Simulation summary

Compound	System	Method	Remark	Result
Zn atom at the Σ3 twist boundary on the (110) plane of bcc Mo	solute coverage of one atom per 0.84 nm²	RPBE	the same calculation in r2SCAN missed its lab check	E<sub>seg</sub> at the most favorable segregation site, relative to a substitutional site in bulk Mo (negative if bound) -0.12 eV
Ag segregated to the coincidence interface between Mo(001) and TiN(001)	1 solute per 0.79 nm², 8:9 surface unit cell match, twist angle 45°, TiN strain -0.7% and -0.7%	RPBE	not checked against measurements; an idealized interface, with no sites tried inside the TiN	E<sub>seg</sub> at the most favorable segregation site, relative to a substitutional site in bulk Mo (negative if bound) -2.08 eV
Si at the coincidence interface of Mo(110) with β-Si3N4(0001)	substituting on the most open Mo site, one solute atom per 1.05 nm², matched at 15:2 surface cells, rotated by 19.5°, Si3N4 strained by 3.6% and 1.5%	DFT (r2SCAN)	not checked against measurements; an idealized interface, with no sites tried inside the Si3N4	E<sub>seg</sub> relative to a substitutional site in bulk Mo (negative if bound) -0.67 eV